With HISS, we obtain for V₂FePt₃ (010) (Cmmm, No. 65) (slab thickness = 5.7 Å) (remark: not the ground state) a calculated energy gap of 0.0 eV.
With r2SCAN+SOC, we obtain for the (11-20) surface of TaWC2 (P-6m2) (4.4 Å film) an E_vac − E_F of 4.3 eV.